First-principles data

| Compound | Space group | Case | Method | Mean density of states in a window of roughly ±0.4 eV centred on E_F [states/eV per atom] |
|---|---|---|---|---|
| monoclinic Ca2Zn3Al | No. 8 | Ag_{Zn} defect (site 1 of 3), 8.33% Ag-doped | PBEsol | 0.497 |
| orthorhombic RuPdGaAl | No. 47 | neutral Ru_{Pd} defect, simulation box of 32 atoms | PBEsol | 0.227 |